r2SCAN run on InNbO8P2 in C2/m, at 9 gigapascals finished: median energy of the optical transitions = 1.088 eV
MACE-MPA-0 (machine-learned potential) run on C6Mo2Si3V in P3m1 finished: lowest optical phonon at the zone centre (negative if imaginary) = -55.71 cm⁻¹